Calculated properties

Be<sub>2</sub>CaSi<sub>2</sub> [I4/mmm]; r2SCAN; volume per atom 15.1 Å³ per atom